Computed values

## α-quartz silica (space group P3221), silicon monovacancy (V_Si), charge 0, atom: O with 2 O at 1.45 to 1.46 Å, part of the defect
DFT-r2SCAN results
net Bader charge on O in the ground state: -0.04 e
defect-induced change in the Bader charge on oxygen: 1.58 e

## homogeneous gas-phase protolytic reaction between SiHCl3 and HCl producing SiCl4 and H2
ωB97X-D3(BJ) results
ΔS‡ (298 K, 1 bar, singlet path, vs. separated reactants): -136.1 J/(mol K)
ZPE correction to the singlet barrier height measured from the isolated reactants: -0.2 kJ mol⁻¹